Computed values

formula & space group & system & theory & theoretical electronic band gap [eV] & expt. \\
\hline
rhombohedral Li₂TaNbS₆ & R3, rhombohedral & under biaxial strain of -2% in the (0001) plane & rSCAN & 1.0 & - \\
rutile MgF₂ & - & under biaxial strain of -2% in the (001) plane & HSE06@PBE & 9.2 & unstrained MgF2 (P42/mnm): band gap 12.2 eV \\